First-principles data

| Crystal | Method | Reaction entropy ΔSr (298 K, 1 bar) [J/(mol K)] | Vibrational zero-point term in ΔrH [kJ mol⁻¹] |
|---|---|---|---|
| PtCl2(CO)2 + H2S → PtH(SH)Cl2(CO)2 (gas phase, oxidative addition) | ωB97X-D3(BJ) | -136.3 | 7.1 |